DFT results

## AuBaO₂ (R3̄m, No. 166)
GGA-PBEsol results
formation energy per atom: -1.37 eV per atom

## Sr₂Sb₂O₇ (Cmc2₁, No. 36)
SOGGA11 results
remark: doubtful: the gap is so narrow that the bands may be crossed or inverted
calculated energy band gap: 0.08 eV
measured: Sr2Sb2O7 (weberite, Imma): band gap 4.0 eV

## Mg3SnSTeSe2 (Cm)
MN15 results
remark: doubtful: it includes the strain energy of another functional's geometry
E_mix (ref. Mg₃SnSSe₃ and Mg₃SnSTe₃, both Cm): 13.09 meV atom⁻¹

## TiSnPtS6 (Cm), neutral Pt interstitial, 27-atom cell, from the pure elements
r²SCAN results
remark: doubtful: it includes the strain energy of another functional's geometry
formation energy: 1.11 eV